Formula	Symmetry	Theory	Result
Ba4 Mn2 O10 Pt1	Cmce	r2SCAN+U	electron effective mass along c 3.0 m_e; electron effective mass along a 6.6 m_e
Li1 Tl1	Cmce	r2SCAN	⟨q_Bader⟩(Li) 0.86 e; ⟨q_Bader⟩(Tl) -0.86 e